Task: estimate the r2SCAN+rVV10 result for monoclinic ZrO$_2$, space group P21/c (coherent with the (001) plane of the polar phase at -2% biaxial strain, in its own most stable orientation).
Answer: effective coordination number of Zr 6.7, mean bond length of Zr 2.124 Å, effective coordination number of O 3.4 and mean bond length of O 2.123 Å